Relaxed structures from a DFT study of interstitial Na at the threading edge (a-type) dislocation in GaN (P63mc)

They can include metastable forms and reference structures, such as a clean host or a free molecule. Learned potentials proposed many of the starting structures, and made any amorphous part.

The defect in the dipole's cell (Ga340N340Na, net moment 1 μB), relaxed in r2SCAN:
681
Lattice="27.1054 0 -0.0001 1.511 27.6512 -0.0001 0 0 10.3674" pbc="T T T"
Ga 12.816 1.775 -0.001
Ga 26.253 1.761 0
Ga 2.559 1.945 0
Ga 9.423 1.955 0
Ga 4.123 4.74 0.001
Ga 7.866 4.758 0.002
Ga 17.975 9.805 0.002
Ga 21.074 9.773 0.002
Ga 24.164 9.849 0.002
Ga 14.908 9.937 0.002
Ga 27.197 10.039 0.001
Ga 11.895 10.128 0.001
Ga 19.521 12.546 0.002
Ga 22.578 12.568 0.002
Ga 16.489 12.678 0.002
Ga 25.596 12.751 0.001
Ga 13.498 12.89 0
Ga 10.525 13.12 0.001
Ga 4.454 13.262 -0.001
Ga 7.514 13.283 0
Ga 18.029 15.394 0.004
Ga 24.042 15.44 0.004
Ga 15.066 15.653 -0.001
Ga 12.072 15.858 0.002
Ga 2.903 15.969 0.002
Ga 9.044 16.011 0.003
Ga 5.972 16.052 0.002
Ga 19.582 18.086 0.001
Ga 13.665 18.603 0.003
Ga 1.304 18.683 0.002
Ga 10.607 18.746 0.004
Ga 4.393 18.795 0.003
Ga 7.506 18.815 0.003
Ga 15.389 21.319 0.013
Ga 26.683 21.369 0.012
Ga 2.724 21.502 0.003
Ga 9.098 21.55 0.003
Ga 12.266 21.461 0.004
Ga 5.91 21.566 0.003
Ga 21.037 23.811 0.009
Ga 17.492 23.91 0.004
Ga 24.582 23.933 0.004
Ga 14.11 24.102 0.002
Ga 27.983 24.128 0.002
Ga 10.792 24.243 0.001
Ga 4.213 24.26 0.001
Ga 7.506 24.298 0.001
Ga 19.325 26.508 0
Ga 22.741 26.512 0
Ga 15.927 26.671 0.002
Ga 26.155 26.677 0.002
Ga 2.455 26.858 0.002
Ga 12.542 26.853 0.002
Ga 5.839 27.007 0
Ga 9.172 27.005 0
Na 21.023 21.212 0.228
N 17.977 9.812 1.947
N 21.077 9.776 1.946
N 14.905 9.95 1.948
N 24.17 9.855 1.945
N 27.212 10.05 1.944
N 11.878 10.142 1.946
N 3.036 10.375 1.924
N 8.943 10.417 1.925
N 5.989 10.649 1.901
N 19.525 12.556 1.937
N 22.574 12.578 1.937
N 16.5 12.697 1.944
N 25.585 12.769 1.941
N 13.507 12.911 1.946
N 1.437 13.064 1.937
N 10.532 13.133 1.94
N 4.439 13.292 1.93
N 7.527 13.312 1.931
N 21.037 15.284 1.914
N 18.04 15.418 1.937
N 24.029 15.462 1.936
N 15.078 15.68 1.944
N 26.979 15.779 1.94
N 12.083 15.878 1.944
N 2.89 15.989 1.94
N 9.056 16.03 1.942
N 5.971 16.068 1.941
N 19.57 18.089 1.923
N 22.49 18.108 1.921
N 16.679 18.435 1.936
N 25.377 18.495 1.933
N 13.67 18.622 1.946
N 1.299 18.697 1.944
N 4.391 18.804 1.947
N 7.51 18.823 1.948
N 10.614 18.759 1.948
N 18.538 21.142 1.935
N 23.514 21.166 1.935
N 19.521 1.526 1.963
N 16.192 1.585 1.965
N 22.858 1.573 1.964
N 12.816 1.749 1.965
N 26.253 1.73 1.964
N 2.563 1.918 1.967
N 9.42 1.932 1.968
N 5.995 2.096 1.974
N 17.882 4.275 1.959
N 21.164 4.261 1.959
N 24.472 4.334 1.96
N 14.587 4.37 1.961
N 0.731 4.497 1.963
N 11.242 4.536 1.964
N 4.169 4.711 1.972
N 7.818 4.73 1.973
N 19.524 7.006 1.954
N 22.733 7.028 1.954
N 16.323 7.071 1.955
N 25.955 7.143 1.955
N 13.121 7.21 1.956
N 2.093 7.36 1.953
N 9.893 7.413 1.954
N 5.212 7.797 1.952
N 6.781 7.807 1.953
N 15.443 21.309 1.965
N 26.627 21.353 1.964
N 2.707 21.494 1.956
N 9.104 21.546 1.956
N 12.286 21.457 1.957
N 5.907 21.56 1.955
N 21.032 23.622 1.965
N 17.485 23.889 1.968
N 24.586 23.906 1.968
N 14.114 24.074 1.963
N 27.979 24.095 1.962
N 4.21 24.236 1.961
N 10.796 24.223 1.962
N 7.507 24.28 1.961
N 19.348 26.453 1.97
N 22.718 26.454 1.969
N 15.932 26.641 1.966
N 26.15 26.641 1.966
N 2.452 26.825 1.965
N 12.546 26.824 1.965
N 5.834 26.979 1.967
N 9.177 26.979 1.967
Ga 19.888 19.909 2.487
Ga 22.169 19.926 2.487
Ga 17.849 0.671 2.591
Ga 21.194 0.67 2.591
Ga 14.468 0.83 2.593
Ga 24.59 0.828 2.593
Ga 0.893 1.009 2.595
Ga 11.08 1.012 2.595
Ga 4.31 1.181 2.592
Ga 7.679 1.182 2.592
Ga 16.217 3.437 2.592
Ga 19.52 3.378 2.591
Ga 22.831 3.422 2.591
Ga 12.88 3.591 2.592
Ga 26.187 3.568 2.593
Ga 2.484 3.757 2.597
Ga 9.498 3.774 2.597
Ga 5.995 3.974 2.598
Ga 17.909 6.12 2.592
Ga 21.135 6.105 2.592
Ga 14.686 6.215 2.592
Ga 24.373 6.176 2.592
Ga 0.529 6.334 2.591
Ga 11.449 6.378 2.592
Ga 3.819 6.534 2.593
Ga 8.175 6.556 2.594
Ga 19.52 8.846 2.595
Ga 16.402 8.913 2.596
Ga 22.65 8.867 2.595
Ga 25.757 8.979 2.596
Ga 13.323 9.054 2.597
Ga 1.702 9.185 2.598
Ga 10.291 9.245 2.597
Ga 4.611 9.553 2.59
Ga 7.378 9.57 2.59
Ga 17.978 11.645 2.595
Ga 21.057 11.606 2.593
Ga 24.132 11.687 2.594
Ga 14.942 11.793 2.596
Ga 27.155 11.892 2.594
Ga 11.945 11.994 2.594
Ga 3.009 12.195 2.593
Ga 8.972 12.238 2.593
Ga 5.988 12.405 2.593
Ga 19.511 14.373 2.589
Ga 22.575 14.395 2.589
Ga 16.492 14.531 2.594
Ga 25.589 14.6 2.593
Ga 13.519 14.761 2.592
Ga 1.442 14.895 2.592
Ga 10.526 14.965 2.594
Ga 4.449 15.095 2.595
Ga 7.507 15.116 2.595
Ga 21.037 17.075 2.571
Ga 18.044 17.239 2.585
Ga 24.027 17.283 2.583
Ga 15.118 17.527 2.589
Ga 26.949 17.616 2.589
Ga 12.104 17.714 2.594
Ga 2.871 17.81 2.594
Ga 5.956 17.888 2.595
Ga 9.048 17.853 2.595
Ga 16.933 20.253 2.602
Ga 25.13 20.306 2.601
Ga 1.155 20.518 2.597
Ga 13.82 20.451 2.597
Ga 4.325 20.63 2.594
Ga 10.673 20.588 2.594
Ga 7.503 20.651 2.594
Ga 19.113 22.903 2.587
Ga 22.952 22.923 2.587
Ga 15.732 23.126 2.589
Ga 26.348 23.165 2.59
Ga 2.58 23.32 2.591
Ga 12.415 23.286 2.591
Ga 5.87 23.392 2.592
Ga 9.138 23.379 2.592
Ga 21.032 25.538 2.595
Ga 17.587 25.72 2.594
Ga 24.485 25.733 2.594
Ga 14.194 25.905 2.594
Ga 27.898 25.922 2.594
Ga 4.175 26.073 2.592
Ga 7.506 26.121 2.592
Ga 10.83 26.062 2.592
N 17.913 6.123 4.546
N 21.128 6.11 4.545
N 14.711 6.215 4.545
N 24.348 6.18 4.544
N 0.448 6.324 4.541
N 11.534 6.364 4.542
N 3.562 6.492 4.521
N 8.438 6.512 4.522
N 19.516 8.84 4.539
N 16.403 8.902 4.539
N 22.643 8.86 4.538
N 13.341 9.039 4.538
N 25.741 8.967 4.536
N 1.663 9.166 4.532
N 10.333 9.222 4.534
N 4.539 9.538 4.502
N 7.453 9.554 4.503
N 17.968 11.628 4.534
N 21.057 11.592 4.533
N 24.141 11.671 4.532
N 14.937 11.778 4.537
N 27.159 11.878 4.534
N 11.941 11.974 4.537
N 3.005 12.19 4.524
N 8.978 12.232 4.525
N 5.99 12.369 4.512
N 19.5 14.346 4.522
N 22.589 14.368 4.522
N 16.489 14.522 4.533
N 25.594 14.594 4.531
N 13.513 14.742 4.537
N 1.448 14.886 4.531
N 10.52 14.954 4.534
N 4.455 15.079 4.529
N 7.5 15.1 4.53
N 21.039 17.006 4.489
N 18.076 17.242 4.516
N 23.997 17.288 4.515
N 15.139 17.514 4.537
N 26.93 17.609 4.534
N 12.111 17.704 4.54
N 2.864 17.803 4.537
N 9.046 17.844 4.539
N 5.951 17.882 4.538
N 20.243 19.858 4.519
N 21.817 19.87 4.518
N 4.305 20.633 4.547
N 10.691 20.588 4.549
N 7.502 20.654 4.547
N 17.846 0.692 4.558
N 21.197 0.693 4.557
N 14.469 0.851 4.556
N 24.587 0.853 4.556
N 0.89 1.036 4.558
N 11.083 1.034 4.558
N 4.314 1.212 4.562
N 7.675 1.212 4.563
N 19.52 3.392 4.552
N 22.829 3.44 4.552
N 16.218 3.451 4.553
N 12.889 3.604 4.553
N 26.178 3.587 4.553
N 2.471 3.771 4.561
N 9.512 3.784 4.561
N 5.996 4.033 4.574
N 17.111 20.248 4.554
N 24.957 20.303 4.552
N 13.881 20.449 4.552
N 28.201 20.52 4.55
N 19.2 22.933 4.557
N 22.867 22.955 4.556
N 15.768 23.135 4.556
N 26.312 23.178 4.555
N 2.566 23.336 4.553
N 12.428 23.298 4.554
N 5.866 23.405 4.552
N 9.14 23.39 4.552
N 21.032 25.569 4.568
N 17.598 25.737 4.561
N 24.474 25.754 4.56
N 14.2 25.924 4.558
N 27.891 25.946 4.557
N 4.175 26.099 4.557
N 7.505 26.141 4.556
N 10.829 26.084 4.558
Ga 4.885 7.715 5.086
Ga 7.111 7.73 5.088
Ga 19.521 1.55 5.181
Ga 16.187 1.611 5.182
Ga 22.862 1.602 5.182
Ga 12.818 1.771 5.184
Ga 26.25 1.757 5.184
Ga 2.558 1.941 5.184
Ga 9.425 1.952 5.184
Ga 5.996 2.129 5.181
Ga 17.882 4.29 5.181
Ga 21.162 4.278 5.181
Ga 14.592 4.385 5.18
Ga 24.465 4.354 5.18
Ga 0.711 4.511 5.178
Ga 11.263 4.547 5.178
Ga 4.122 4.739 5.185
Ga 7.866 4.757 5.185
Ga 19.522 7.012 5.182
Ga 22.719 7.034 5.182
Ga 16.335 7.074 5.182
Ga 25.91 7.146 5.18
Ga 13.167 7.209 5.179
Ga 1.946 7.353 5.18
Ga 10.043 7.401 5.18
Ga 17.974 9.805 5.186
Ga 21.074 9.772 5.185
Ga 24.165 9.85 5.186
Ga 14.911 9.941 5.185
Ga 27.195 10.044 5.185
Ga 11.896 10.129 5.185
Ga 3.013 10.375 5.18
Ga 8.969 10.415 5.18
Ga 5.99 10.574 5.168
Ga 19.519 12.542 5.186
Ga 22.58 12.564 5.186
Ga 16.495 12.69 5.185
Ga 25.589 12.763 5.184
Ga 13.5 12.894 5.185
Ga 1.445 13.056 5.183
Ga 10.526 13.122 5.185
Ga 4.452 13.264 5.183
Ga 7.514 13.284 5.184
Ga 21.038 15.253 5.185
Ga 18.051 15.419 5.183
Ga 24.02 15.465 5.182
Ga 15.076 15.661 5.185
Ga 26.983 15.766 5.184
Ga 12.078 15.861 5.187
Ga 2.898 15.972 5.186
Ga 9.046 16.013 5.187
Ga 5.97 16.054 5.186
Ga 19.649 18.089 5.165
Ga 22.414 18.108 5.166
Ga 16.726 18.409 5.192
Ga 25.334 18.472 5.192
Ga 13.693 18.602 5.189
Ga 1.278 18.681 5.189
Ga 10.618 18.746 5.189
Ga 4.382 18.795 5.188
Ga 7.506 18.815 5.188
Ga 18.844 21.101 5.183
Ga 23.216 21.126 5.181
Ga 15.552 21.291 5.176
Ga 26.523 21.339 5.176
Ga 2.671 21.494 5.184
Ga 9.111 21.546 5.186
Ga 12.322 21.452 5.185
Ga 5.897 21.562 5.185
Ga 21.032 23.686 5.191
Ga 17.515 23.89 5.19
Ga 24.557 23.911 5.19
Ga 14.13 24.082 5.186
Ga 27.962 24.107 5.186
Ga 10.801 24.234 5.185
Ga 4.205 24.251 5.185
Ga 7.506 24.292 5.185
Ga 19.34 26.488 5.18
Ga 22.725 26.49 5.18
Ga 15.934 26.662 5.186
Ga 26.147 26.667 5.186
Ga 12.547 26.845 5.185
Ga 2.449 26.85 5.185
Ga 5.837 27.002 5.184
Ga 9.173 27 5.184
N 19.521 1.526 7.147
N 16.191 1.586 7.148
N 22.859 1.573 7.148
N 12.816 1.748 7.148
N 26.252 1.729 7.148
N 17.882 4.275 7.143
N 21.164 4.261 7.143
N 24.472 4.335 7.144
N 14.587 4.37 7.145
N 0.731 4.497 7.147
N 11.242 4.536 7.148
N 19.524 7.006 7.137
N 22.733 7.028 7.137
N 16.323 7.071 7.138
N 25.955 7.143 7.138
N 13.121 7.211 7.14
N 2.093 7.36 7.136
N 9.893 7.413 7.137
N 5.212 7.797 7.135
N 6.781 7.807 7.136
N 17.977 9.812 7.13
N 21.077 9.776 7.129
N 24.17 9.856 7.129
N 14.906 9.951 7.131
N 11.878 10.143 7.13
N 27.211 10.052 7.127
N 3.035 10.375 7.108
N 8.943 10.417 7.109
N 5.988 10.65 7.085
N 19.525 12.556 7.121
N 22.574 12.577 7.121
N 16.502 12.701 7.125
N 25.582 12.773 7.123
N 13.508 12.913 7.129
N 1.436 13.066 7.121
N 10.532 13.134 7.123
N 4.438 13.292 7.114
N 7.527 13.313 7.114
N 21.037 15.281 7.108
N 18.047 15.426 7.114
N 24.021 15.471 7.112
N 15.08 15.682 7.128
N 26.976 15.781 7.124
N 12.085 15.879 7.128
N 2.888 15.989 7.124
N 9.057 16.03 7.126
N 5.971 16.068 7.125
N 19.59 18.093 7.073
N 22.468 18.113 7.073
N 16.692 18.433 7.128
N 25.364 18.493 7.126
N 13.677 18.622 7.13
N 1.292 18.697 7.128
N 4.388 18.803 7.13
N 7.51 18.823 7.131
N 10.617 18.759 7.131
N 18.622 21.133 7.102
N 23.435 21.158 7.1
N 15.463 21.311 7.118
N 26.609 21.355 7.117
N 2.7 21.494 7.133
N 9.106 21.546 7.136
N 12.294 21.457 7.133
N 5.905 21.56 7.136
N 14.118 24.071 7.146
N 27.975 24.091 7.145
N 4.209 24.235 7.144
N 10.798 24.222 7.145
N 7.507 24.28 7.144
N 15.934 26.637 7.15
N 26.147 26.638 7.149
N 2.451 26.824 7.147
N 12.547 26.823 7.148
N 2.562 1.917 7.151
N 9.42 1.931 7.151
N 5.995 2.095 7.158
N 4.169 4.711 7.156
N 7.818 4.73 7.157
N 21.031 23.626 7.177
N 17.498 23.876 7.156
N 24.573 23.893 7.155
N 19.346 26.456 7.151
N 22.719 26.457 7.151
N 5.834 26.978 7.15
N 9.177 26.978 7.15
Ga 17.848 0.672 7.772
Ga 21.195 0.671 7.772
Ga 14.468 0.828 7.776
Ga 24.589 0.826 7.776
Ga 0.893 1.009 7.777
Ga 11.081 1.011 7.777
Ga 4.31 1.18 7.775
Ga 7.679 1.181 7.775
Ga 16.217 3.437 7.774
Ga 19.52 3.378 7.774
Ga 22.831 3.422 7.774
Ga 12.881 3.59 7.776
Ga 26.186 3.568 7.776
Ga 2.484 3.757 7.78
Ga 9.498 3.774 7.78
Ga 5.995 3.974 7.781
Ga 17.909 6.12 7.776
Ga 21.135 6.105 7.776
Ga 14.686 6.216 7.776
Ga 24.373 6.176 7.775
Ga 0.529 6.333 7.775
Ga 11.449 6.378 7.775
Ga 3.819 6.534 7.776
Ga 8.175 6.556 7.777
Ga 19.52 8.846 7.778
Ga 16.402 8.914 7.779
Ga 22.65 8.867 7.779
Ga 25.757 8.979 7.78
Ga 13.323 9.055 7.78
Ga 1.701 9.186 7.78
Ga 10.291 9.246 7.781
Ga 4.611 9.553 7.774
Ga 7.378 9.57 7.774
Ga 17.978 11.645 7.779
Ga 21.057 11.606 7.778
Ga 24.133 11.688 7.778
Ga 14.944 11.795 7.778
Ga 27.153 11.894 7.776
Ga 11.945 11.995 7.777
Ga 3.008 12.196 7.776
Ga 8.973 12.239 7.777
Ga 5.988 12.405 7.776
Ga 19.508 14.371 7.777
Ga 22.579 14.392 7.777
Ga 16.497 14.535 7.777
Ga 25.584 14.605 7.775
Ga 13.521 14.761 7.777
Ga 1.44 14.896 7.776
Ga 10.527 14.966 7.777
Ga 4.448 15.096 7.779
Ga 7.507 15.117 7.779
Ga 21.036 17.069 7.767
Ga 18.057 17.24 7.784
Ga 24.013 17.284 7.785
Ga 15.121 17.527 7.779
Ga 26.945 17.616 7.779
Ga 12.107 17.716 7.778
Ga 2.868 17.811 7.778
Ga 5.955 17.888 7.778
Ga 9.049 17.853 7.778
Ga 19.801 19.838 7.848
Ga 22.258 19.86 7.847
Ga 16.937 20.262 7.762
Ga 25.126 20.316 7.762
Ga 1.146 20.522 7.768
Ga 13.828 20.455 7.768
Ga 4.322 20.63 7.773
Ga 10.676 20.589 7.773
Ga 7.503 20.652 7.774
Ga 19.138 22.897 7.794
Ga 22.927 22.918 7.792
Ga 15.735 23.123 7.773
Ga 26.345 23.162 7.773
Ga 2.579 23.319 7.773
Ga 12.416 23.285 7.773
Ga 5.87 23.391 7.774
Ga 9.138 23.378 7.774
Ga 21.032 25.544 7.751
Ga 17.59 25.714 7.772
Ga 24.482 25.728 7.772
Ga 14.194 25.904 7.774
Ga 27.897 25.921 7.774
Ga 4.175 26.073 7.775
Ga 7.506 26.121 7.775
Ga 10.83 26.062 7.775
N 17.842 0.703 9.74
N 21.2 0.705 9.74
N 14.467 0.857 9.739
N 24.59 0.86 9.739
N 0.892 1.042 9.741
N 11.08 1.039 9.741
N 4.315 1.216 9.746
N 7.674 1.215 9.746
N 19.52 3.395 9.736
N 22.83 3.444 9.735
N 16.217 3.455 9.736
N 12.888 3.606 9.737
N 26.178 3.589 9.736
N 2.472 3.773 9.744
N 9.511 3.786 9.745
N 17.913 6.124 9.729
N 21.128 6.111 9.729
N 14.71 6.215 9.728
N 24.348 6.182 9.728
N 0.448 6.325 9.724
N 11.533 6.364 9.725
N 3.562 6.492 9.705
N 8.438 6.512 9.706
N 19.517 8.84 9.723
N 16.404 8.902 9.723
N 22.643 8.86 9.722
N 13.339 9.036 9.721
N 25.741 8.967 9.72
N 1.665 9.163 9.715
N 10.332 9.221 9.717
N 4.54 9.537 9.686
N 7.453 9.553 9.686
N 17.969 11.628 9.718
N 21.056 11.592 9.716
N 24.139 11.671 9.717
N 14.931 11.77 9.719
N 27.165 11.87 9.716
N 11.938 11.971 9.72
N 3.008 12.187 9.707
N 8.977 12.23 9.708
N 5.99 12.367 9.696
N 19.501 14.351 9.708
N 22.587 14.373 9.707
N 16.471 14.5 9.714
N 25.612 14.571 9.712
N 13.503 14.735 9.721
N 1.458 14.879 9.714
N 10.516 14.951 9.718
N 4.459 15.076 9.712
N 7.5 15.097 9.713
N 21.037 17.056 9.684
N 18.019 17.188 9.706
N 24.052 17.233 9.705
N 15.098 17.499 9.721
N 26.968 17.594 9.717
N 12.092 17.699 9.723
N 2.882 17.798 9.72
N 9.04 17.841 9.722
N 5.956 17.879 9.72
N 19.567 19.795 9.673
N 22.499 19.82 9.67
N 16.804 20.256 9.707
N 25.26 20.316 9.705
N 1.193 20.522 9.723
N 13.78 20.451 9.725
N 4.335 20.633 9.727
N 10.658 20.588 9.728
N 7.501 20.653 9.728
N 15.733 23.149 9.744
N 26.348 23.194 9.743
N 2.582 23.344 9.737
N 12.412 23.305 9.738
N 5.87 23.409 9.735
N 9.136 23.394 9.736
N 21.033 25.621 9.732
N 17.589 25.75 9.741
N 24.483 25.769 9.74
N 14.191 25.938 9.739
N 27.9 25.961 9.738
N 4.179 26.105 9.74
N 7.505 26.145 9.739
N 10.825 26.09 9.74
N 5.996 4.034 9.757
N 19.152 22.916 9.765
N 22.916 22.941 9.764
Ga 4.886 7.715 10.27
Ga 7.111 7.73 10.272
Ga 18.434 21.08 10.349
Ga 23.622 21.113 10.348
Ga 16.184 1.617 10.366
Ga 19.521 1.554 10.365
Ga 22.865 1.609 10.366
Ga 5.996 2.131 10.365
Ga 17.882 4.292 10.365
Ga 21.162 4.28 10.365
Ga 14.591 4.386 10.364
Ga 24.466 4.356 10.364
Ga 0.712 4.513 10.362
Ga 11.262 4.548 10.361
Ga 19.523 7.012 10.366
Ga 22.719 7.035 10.365
Ga 16.335 7.074 10.365
Ga 25.91 7.146 10.363
Ga 13.166 7.208 10.363
Ga 1.947 7.352 10.364
Ga 10.043 7.401 10.364
Ga 3.014 10.373 10.363
Ga 8.968 10.414 10.364
Ga 5.99 10.573 10.352
Ga 1.447 13.051 10.366
Ga 21.038 15.281 10.36
Ga 26.992 15.757 10.366
Ga 22.477 18.11 10.366
Ga 16.683 18.402 10.357
Ga 25.374 18.466 10.355
